TlRhS₂ [No. 160] | PET-OMAD-S (machine-learned potential) | bulk modulus K: 68 GPa